crystal  symmetry  functional  energy of mixing from HfO2 and ZrO2 in the P42/nmc structure [meV/atom]
hafnium zirconate  I4_1/a, #88  PBEsol  -0.070
Hf3ZrO8  I-42m, #121  SevenNet-0 (machine-learned potential)  -0.701